Compound	System	Functional	Remark	Diffusivity of surface scattering, 1 - p (0 if perfectly specular)	Resistivity size-effect coefficient per surface, Δρ × t, thick-film limit [μΩ cm nm]
fcc Ir(100) roughened by a two-layer-high mound of about one monolayer of its own atoms	periodic surface cell of 118 Å²	LAK + Boltzmann transport	the same calculation in r2SCAN missed its lab check	0.919	6.90